1. clean Co(0001), reaction RuCpEt(CO)2 → C9H9O2Ru* + H* (by C-H scission; RuCpEt(CO)2 = dicarbonyl(cyclopentadienyl)(ethyl)ruthenium), 0.84 nm² supercell: r2SCAN+rVV10 qB(reacting Co, TS) from Bader charge analysis 0.26 e, qB(reacting C, TS) from Bader charge analysis -0.30 e, qB(reacting H, TS) from Bader charge analysis -0.16 e